Simulation summary

Q: What does r²SCAN give for the (101̄0) SrNi₃Ge₂ surface (P6₃/mmc, hexagonal) (3.5 Å thin film)?
A: The surface energy γ is 1.65 J/m².

Q: What does HSE12s give for the (100) Ti₂Ni₂Al surface (P4/mbm, tetragonal) (13.4 Å thin film) (remark: doubtful: it includes the strain energy of another functional's geometry)?
A: The surface energy γ is 2.50 J/m².